Compound & Symmetry & System & Theory & Remark & Base-10 logarithm of the number of vacancies per host atom needed to bind half of the sulfur atoms at 100 °C & Base-10 logarithm of the number of vacancies per host atom needed to bind half of the sulfur atoms at 400 °C & Base-10 logarithm of the number of vacancies per host atom needed to bind half of the sulfur atoms at 800 °C \\
\hline
cubic platinum dialuminide (PtAl$_{2}$) & Fm$\bar{3}$m, cubic & S at a vacancy trap on the Pt sublattice & RPBE on rescaled r2SCAN geometries & not checked against measurements; the lowest interstitial has a host atom off its site, which may take a high barrier to reach; in the undisturbed crystal it would dissolve less, bind to vacancies much more strongly and perhaps move faster & -30.6 & -17.0 & -10.7 \\